Crystal  Space group  Functional  Formation enthalpy [eV/atom]  experiment
LiCoAsO4  Pc, monoclinic  PBE  -1.32  -
MnMo2O4  R-3m, rhombohedral  r2SCAN+U  -1.98  -
Sc3Hf6Os3PtSi  P63/mmc  r2SCAN  -0.62  -
Ra2ScNbO6  Cmm2, orthorhombic  r2SCAN  -3.30  -
La5NiSe4  R-3m  r2SCAN+rVV10  -1.83  -
MnVN2  P4/mmm, tetragonal  r2SCAN  -0.91  -
LiMoF4  Cmmm, orthorhombic  r2SCAN  -2.76  -
SbBr3Cl6  C2, monoclinic  r2SCAN+D4  -0.52  -
YNiSb  P63mc, hexagonal  PBE  -0.88  -
K3Lu3Pt2S10  Cm, monoclinic  r2SCAN+rVV10  -1.50  -
U3TaSb5  P63/mcm, hexagonal  r2SCAN+rVV10  -0.53  -
Ra4GaTe5  C2/m, monoclinic  r2SCAN  -1.65  -
BiMnO3  Cc, monoclinic  r2SCAN+U  -1.68  -
Na2Tl2Pb  P41212  r2SCAN  -0.13  -
Pb2PdBr6  P21/c  r2SCAN+rVV10  -0.80  -
PrFeCo3Si4  I4/mmm, tetragonal  r2SCAN  -0.53  -
Cu2TlSb2  I4/mmm, tetragonal  r2SCAN+rVV10  0.06  -
half-Heusler HfRhAs  F-43m  PBE  -0.94  -
RhPo6Cl3  R-3c, rhombohedral  r2SCAN+rVV10  -0.47  -
EuAuGe  Imm2, orthorhombic  r2SCAN  -0.81  -
NaInZr2O6  R-3  r2SCAN+rVV10  -2.86  -
BiAuSe2  R-3m, rhombohedral  r2SCAN+rVV10  -0.14  -
K2Mg(CO3)2  Cm, monoclinic  PBE0  -1.91  -
SnBr2  Fm-3m, cubic  vdW-DF-cx  -0.70  SnBr2 (Pnma): formation enthalpy -63.6 kcal/mol (single crystal, 298 K)